{"formula": "CuGaSSe", "sg": "I212121, orthorhombic", "case": "phosphorus dopant on a sulfur site", "xc": "the study of a defect (r2SCAN, against HSE06's band edges)", "defect's formation energy in mid-gap, under the growth that favours it [eV]": 0.42}
{"formula": "beta-GeS2", "sg": "P21/c, monoclinic", "case": "indium dopant on a germanium site", "xc": "the study of a defect (r2SCAN+rVV10, against HSE06's band edges, with one trapped carrier's self-interaction removed)", "defect's formation energy in mid-gap, under the growth that favours it [eV]": 0.78}
{"formula": "ordered BeSnAs0.5P1.5", "sg": "C2, monoclinic", "case": "bismuth dopant on a tin site", "xc": "the study of a defect (r2SCAN, against HSE06's band edges)", "defect's formation energy in mid-gap, under the growth that favours it [eV]": 1.62, "defect's formation energy in mid-gap on its cheapest site, under the growth that favours it [eV]": 1.62}
{"formula": "Sr6CaSn(BO3)6", "sg": "R-3", "case": "interstitial Cu", "xc": "the study of a defect (r2SCAN, against HSE06's band edges)", "defect's formation energy in mid-gap, under the growth that favours it [eV]": 2.63, "mid-gap cost of interstitial Cu from its element [eV]": 2.63}
{"formula": "B1 PbS", "case": "cobalt interstitial defect", "xc": "the study of a defect (r2SCAN+rVV10, against HSE06's band edges)", "defect's formation energy in mid-gap, under the growth that favours it [eV]": 1.48, "interstitial's formation energy in mid-gap, from its element [eV]": 1.48}
{"formula": "NbO4Sn", "sg": "Cm, monoclinic", "case": "lithium interstitial defect", "xc": "the study of a defect (r2SCAN, against HSE06's band edges)", "defect's formation energy in mid-gap, under the growth that favours it [eV]": 0.29, "interstitial's formation energy in mid-gap, from its element [eV]": -2.05}
{"formula": "As4GeSe7", "sg": "P-3m1, trigonal", "case": "antimony dopant on a germanium site", "xc": "the study of a defect (r2SCAN+rVV10, against HSE06's band edges)", "defect's formation energy in mid-gap, under the growth that favours it [eV]": 0.13}
{"formula": "Ag2SeSnTe2", "sg": "Cmc21, orthorhombic", "case": "cobalt interstitial defect", "xc": "the study of a defect (r2SCAN+rVV10, against HSE06's band edges)", "defect's formation energy in mid-gap, under the growth that favours it [eV]": 1.84, "interstitial's formation energy in mid-gap, from its element [eV]": 1.26}
{"formula": "spinel CdSe4Y2", "sg": "Fd-3m, cubic", "case": "vacancy on the selenium sublattice", "xc": "the study of a defect (r2SCAN, against HSE06's band edges)", "defect's formation energy in mid-gap, under the growth that favours it [eV]": 0.76}
{"formula": "ordered Hg0.25Zn0.75S", "sg": "Pmn21, orthorhombic", "case": "potassium dopant on a zinc site", "xc": "the study of a defect (r2SCAN, against HSE06's band edges)", "defect's formation energy in mid-gap, under the growth that favours it [eV]": 2.07}
{"formula": "IPb2Sb", "sg": "R-3m, rhombohedral", "case": "silver interstitial defect", "xc": "the study of a defect (r2SCAN+rVV10, against HSE06's band edges)", "defect's formation energy in mid-gap, under the growth that favours it [eV]": 1.25, "interstitial's formation energy in mid-gap, from its element [eV]": 1.25}
{"formula": "ordered Mg0.5Zn0.5SnAs2", "sg": "I-4, tetragonal", "case": "chromium dopant on a tin site", "xc": "the study of a defect (r2SCAN+rVV10, against HSE06's band edges)", "defect's formation energy in mid-gap, under the growth that favours it [eV]": 1.61}
{"formula": "Cu2MoO4", "sg": "Fddd, orthorhombic", "case": "hydrogen interstitial defect", "xc": "the study of a defect (r2SCAN, against HSE06's band edges)", "defect's formation energy in mid-gap, under the growth that favours it [eV]": 1.42}
{"formula": "cubic MgO2", "case": "sodium dopant on a magnesium site", "xc": "the study of a defect (r2SCAN, against HSE06's band edges, with one trapped carrier's self-interaction removed)", "defect's formation energy in mid-gap, under the growth that favours it [eV]": -0.68}
{"formula": "BeSe4Zn3", "sg": "P-43m, cubic", "case": "palladium dopant on a zinc site", "xc": "the study of a defect (r2SCAN, against HSE06's band edges)", "defect's formation energy in mid-gap, under the growth that favours it [eV]": 1.37}
{"formula": "Ga2Se5", "sg": "C2/m", "case": "interstitial H", "xc": "the study of a defect (r2SCAN+rVV10, against HSE06's band edges)", "defect's formation energy in mid-gap, under the growth that favours it [eV]": 1.15}
{"formula": "rhombohedral AlLaO3", "sg": "R-3c, rhombohedral", "case": "palladium interstitial defect", "xc": "the study of a defect (r2SCAN, against HSE06's band edges)", "defect's formation energy in mid-gap, under the growth that favours it [eV]": 6.79, "interstitial's formation energy in mid-gap, from its element [eV]": 6.79}
{"formula": "gamma-O7Si2Y2", "sg": "P21/c, monoclinic", "case": "iron interstitial defect", "xc": "the study of a defect (r2SCAN, against HSE06's band edges)", "defect's formation energy in mid-gap, under the growth that favours it [eV]": 2.69, "interstitial's formation energy in mid-gap, from its element [eV]": 2.69}
{"formula": "K2NiF4-type Ca2O4Si", "case": "gallium interstitial defect", "xc": "the study of a defect (r2SCAN, against HSE06's band edges)", "defect's formation energy in mid-gap, under the growth that favours it [eV]": 6.87, "interstitial's formation energy in mid-gap, from its element [eV]": 6.87}
{"formula": "Mg5P4Sr", "sg": "P-3m1, trigonal", "case": "hydrogen interstitial defect", "xc": "the study of a defect (r2SCAN, against HSE06's band edges)", "defect's formation energy in mid-gap, under the growth that favours it [eV]": 1.48}
{"formula": "HfO6Sr4", "sg": "R-3c, rhombohedral", "case": "phosphorus interstitial defect", "xc": "the study of a defect (r2SCAN, against HSE06's band edges)", "defect's formation energy in mid-gap, under the growth that favours it [eV]": 3.00, "interstitial's formation energy in mid-gap, from its element [eV]": 2.14}
{"formula": "delafossite AlCuO2", "sg": "R-3m, rhombohedral", "case": "iron interstitial defect", "xc": "the study of a defect (r2SCAN, against HSE06's band edges)", "defect's formation energy in mid-gap, under the growth that favours it [eV]": 5.64, "interstitial's formation energy in mid-gap, from its element [eV]": 4.05}
{"formula": "chalcopyrite As2CdGe", "sg": "I-42d, tetragonal", "case": "sodium interstitial defect", "xc": "the study of a defect (r2SCAN, against HSE06's band edges)", "defect's formation energy in mid-gap, under the growth that favours it [eV]": 0.86, "interstitial's formation energy in mid-gap, from its element [eV]": -0.21}
{"formula": "Ca6OSn2", "sg": "Fm-3m, cubic", "case": "carbon interstitial defect", "xc": "the study of a defect (r2SCAN, against HSE06's band edges)", "defect's formation energy in mid-gap, under the growth that favours it [eV]": 0.57, "interstitial's formation energy in mid-gap, from its element [eV]": 0.09}